1. Mo2Ni7Zn (C2/m): DFT (PBE) magnetic moment per atom 0.00 μB/atom
2. orthorhombic Li3CuO2 (Cmme): r2SCANh magnetic moment per atom 0.00 μB/atom
3. KPdCrF6 (R3): r2SCAN+U magnetic moment per atom 0.00 μB/atom
4. cubic CsHgCl3: r2SCAN meta-GGA magnetic moment per atom 0.00 μB/atom
5. rhombohedral Pb2TiSnO6 (R3m): HSE06 hybrid DFT magnetic moment per atom 0.00 μB/atom
6. cubic K2AgAu (Fm-3m): r2SCAN+rVV10 magnetic moment per atom 0.00 μB/atom
7. orthorhombic La2Sn5 (Cmmm): DFT (PBE) magnetic moment per atom 0.00 μB/atom
8. triclinic Tl3ReO2(CN)4 (P-1): r2SCAN meta-GGA magnetic moment per atom 0.00 μB/atom